First-principles data

α-cristobalite SiO2(101) with 4.9 single silanols per nm², reaction O-SiHCl2* + H2O2 → O-SiCl2(OH)* + H2O (oxidant's insertion; following O-H* + SiHCl3 → O-SiHCl2* + HCl; the grafted Si is bonded to one O of the surface), 1.63 nm² cell by transition-state theory on RPBE//r²SCAN+rVV10 (remark: not checked against measurements; a lower path may exist) => log10 of the rate of crossing the barrier in s⁻¹ (from the gas at 1 Torr, per free site, 100 °C) -8.2, log10 of the rate of crossing the barrier in s⁻¹ (from the gas at 1 Torr, per free site, 200 °C) -6.3, log10 of the rate of crossing the barrier in s⁻¹ (from the gas at 1 Torr, per free site, 300 °C) -5.1, log10 of the rate of crossing the barrier in s⁻¹ (from the gas at 1 Torr, per free site, 400 °C) -4.2, log10 of the rate constant of crossing the barrier in s⁻¹ (from the adsorbed state, 100 °C) -0.1, log10 of the rate constant of crossing the barrier in s⁻¹ (from the adsorbed state, 200 °C) 2.4
reaction CpZrCl3* + Al(CH3)2* → CpZrCl2* + Al(CH3)2Cl* on the Al-terminated ZrAl3(110) surface (D0_23 structure) by RPBE//rev-vdW-DF2 (remark: the barrier may be too low, as DFT didn't follow the whole path) => activation barrier from the separately adsorbed reactants 0.23 eV
monoclinic ZrO2 [P21/c], Al on Zr's site next to Ga on Zr's site, charge -1, spin 1/2, about C1 symmetry, nucleus: Zr with 7 O at 2.05 to 2.35 Å, 4.89 Å from the atom with the most spin by HSE (remark: this charge is never the stable one) => quadrupole coupling eQVzz/h of ⁹¹Zr -39.7 MHz, field-gradient asymmetry η 0.76, net spin on the atom (in its Voronoi cell) 0.001 electrons
gas-phase dissociative electron attachment e⁻ + Co(EtCp)F → Co(EtCp) + F⁻ by ωB97M-V//ωB97X-D3(BJ) (remark: not checked against measurements) => thermochemical threshold energy at 0 K 2.07 eV
ruthenia [P42/mnm, no. 136], V_O–P complex, P next to 3 O, host Ru displaced off the lattice sites by r²SCAN (remark: not checked against measurements; run without spin, though r2SCAN would give the crystal moments) => binding energy of interstitial P to the vacancy (positive if they attract, without zero-point energy) 2.03 eV, binding energy of interstitial P to the vacancy (positive if they attract, with zero-point energy) 2.04 eV
reaction Ru(EtCp)2* → Ru(cyclo[C(CH2CH3)CCHCHCH])(EtCp)* + H* on Ru(10-15) precovered with 5.9 CO per nm², 1.69 nm² cell by optB88-vdW//rev-vdW-DF2 (remark: the same calculation in rev-vdW-DF2 missed its lab check on clean surfaces' barriers; an adsorbate's ring lies on the surface, and has nearly left its metal; the barrier may be too low, as DFT didn't follow the whole path) => activation barrier from the adsorbed reactant 0.17 eV
adsorbed IrCl3 on Ir(111) with preadsorbed B at 21.3 atoms/nm², 1.03 nm² cell by optB88-vdW//rev-vdW-DF2 (remark: the same calculation in rev-vdW-DF2 missed its lab check on clean surfaces; the surface itself rearranges; it may split as it lands; the search may have missed a lower arrangement of the layer) => adsorption energy (negative if bound) -5.39 eV
HfO2(-111) (monoclinic, hydroxylated, terminal OH 2.3/nm², bridging OH 2.3/nm²), band of the Si-O stretch of O bonded to Hf and Si (one mode per cell) at the reacting site after the step O-H* + Si(nPr)Cl3 → O-Si(nPr)Cl2* + HCl, 1.3 nm² cell by r²SCAN+rVV10 (remark: the product may have lower forms) => mean length of the stretching bonds 1.642 Å, Cartesian force constant between the bond's two atoms (along the bond) 22.6 eV/Å²
the Σ7 (0001) twist grain boundary in hcp Hf by r²SCAN (remark: not checked against measurements) => work of separation to the crystal's plain, relaxed faces 3.35 J/m², work of cleaving the perfect crystal on the boundary's planes 3.82 J/m²
reaction Cu(hfac)2* + O* → Cu(hfac)* + CF3C(O)2CHC(CF3)O* on Cu(111), hfac: hexafluoroacetylacetonate by harmonic transition-state theory on r²SCAN+rVV10//rev-vdW-DF2 (remark: the same calculation in rev-vdW-DF2 missed its lab check on barriers; only an estimate, as no saddle converged) => log10 of the forward rate constant in s⁻¹ (200 °C, per site at unit coverages) 6.5, log10 of the forward rate constant in s⁻¹ (300 °C, per site at unit coverages) 7.5, log10 of the forward rate constant in s⁻¹ (400 °C, per site at unit coverages) 8.1, log10 of the backward rate constant in s⁻¹ (300 °C, per site at unit coverages) 6.7
cubic diamond (carbon), pair made of a substitutional tin impurity and interstitial hydrogen, net spin 0 μB at charge +1 and 1 μB at charge 0 by HSE (remark: the pair isn't bound at some charges) => transition level above valence band (+1/0) 2.85 eV, transition level below conduction band (+1/0) 2.45 eV
pentatungsten trisilicide [I4/mcm, no. 140], pair made of interstitial nitrogen and a tungsten monovacancy, vacancy on the 16k W site, in a hole beside the vacant site by LAK + defect scattering theory (remark: not checked against measurements; spin-orbit coupling would change it) => residual resistivity in the dilute limit (averaged over directions) 59.6 μΩ cm per at.%